crystal; symmetry; functional; remark; energy of mixing from MgTe and CaTe in the P63mc structure [meV/atom]
Ca5MgTe6; P31m; PET-OMAD-S (machine-learned potential); doubtful: the cell and its end members may not have kept one structure; 19.81